PBEsol+D3(BJ) run on MgGa2Al2 (I4/mmm), (100) surface, 6.2 Å film finished: DOS near EF (about ±0.2 eV) = 0.407 states/eV per atom
HSE06 run on Ta6 Ti1 W5 (Immm, #71), neutral vacancy on the Ta sublattice (next to 1 Ti and 7 W), 24 atoms per supercell finished: DOS near EF (about ±0.4 eV) = 0.735 states/eV per atom